DFT results

## olivine-type LiInGeO4
r2SCAN+rVV10 results
theoretical energy band gap: 3.17 eV

## Cl–Si(O)–Si–H dimer
DFT (PBE) results
strain and steric energy: 0.97 eV per dimer
IP: 5.40 eV

## BaIr2 (space group Fd-3m), (111) surface
DFT (PBE) results
workfunction: 2.06 eV

## ThRhSb2 (space group P4/nmm), (101) surface
PET-MAD, on structures that it relaxed and DFT didn't results
remark: on (101), nearest to Sb and Th
co-adsorption energy of neighbouring N2 fragments from a machine-learning interatomic potential at its own optimised geometries: 0.09 eV

## Cs2NbVO6 (space group P2_1/m, #11), (100)-oriented surface
r2SCAN+rVV10 results
surface energy per unit area: 0.43 J/m^2

## Ba2PdH2 (space group I4/mmm, #139)
DFT (PBEsol) results
ΔEf: -0.48 eV/atom

## AgTaS3 (space group Cmcm, #63), Va_{Ag}⁰ defect, Ag-rich
r2SCAN meta-GGA results
defect formation enthalpy ΔHf: 0.61 eV

## −1%-strained LaLa[Co(CN)6]2
PBE-D3 results
bulk modulus B: 16.0 GPa
E_bind(H2): 11.8 kJ mol⁻¹
LCD: 4.31 Å

## crystal of germanium grown at 650 °C with gallium impurities at a density of 10^20.1 cm⁻³
r2SCAN results
remark: an upper limit
log10 of the compensating charge density in cm⁻³: 12

## rhombohedral lanthanum aluminate (space group R-3c, #167)
DD-r2SCANH with spin-orbit coupling results
difference between the lowest direct and fundamental band gaps (E_dir − Eg) in DD-r2SCANH: 0.01 eV

## BaCCl (space group C2/m, #12)
vdW-DF-cx results
total magnetic moment per atom: 0.00 μB per atom

## BaPb(BO3)2 (space group R-3)
r2SCAN+rVV10 results
ΔEf: -2.37 eV/atom

## mercuric chloride (space group P-3m1, #164)
rev-vdW-DF2 results
total magnetic moment per atom: 0.00 μB per atom

## LaZrGe (space group I4/mmm, #139)
r2SCAN+rVV10 results
largest atom-resolved magnetic moment: 0.53 μ_B
saturation magnetization: 0.24 T
Fermi-level spin polarization magnitude: 16 %
energetic preference for ferromagnetism over the lowest-lying alternative ordering: 15 meV per magnetic atom

## KH4F5 (space group P4/nbm, #125)
r2SCAN+rVV10 results
ΔEf: -2.03 eV/atom

## NdTmS3 (space group Cmcm, #63)
r2SCAN meta-GGA results
cell volume per atom: 23.3 Å3/atom

## Cu2Ta3PS4 (space group Pm, #6)
DFT-LDA results
cell volume per atom: 15.5 Å3/atom

## Ni3GaBi2 (space group R-3m, #166), (01-18)-oriented surface, no spin
r2SCAN meta-GGA results
surface energy per unit area: 0.73 J/m^2

## NaVTeO6 (space group Ima2, #46)
r2SCAN+U results
ΔEf: -1.80 eV/atom

## La2NiGa (space group Amm2, #38)
r2SCAN meta-GGA results
cell volume per atom: 25.9 Å3/atom

## thorium nitride iodide (space group P4/nmm, #129)
HSE06 hybrid DFT results
theoretical minimum direct band gap: 3.68 eV

## half-Heusler TaPtGa
r2SCAN meta-GGA results
ΔEf: -0.69 eV/atom

## Pd Σ5(310) GB + P
PBE results
excess energy per unit grain boundary area: -0.104 J/m^2
mean solute segregation energy: -1.54 eV per solute
E_seg (weakest-bound solute): -1.54 eV
grain boundary excess volume per unit area: 0.694 Å

## Ti4Re2Hg (space group P4/nmm, #129), (001)-oriented surface
r2SCAN+rVV10 results
surface energy per unit area: 0.93 J/m^2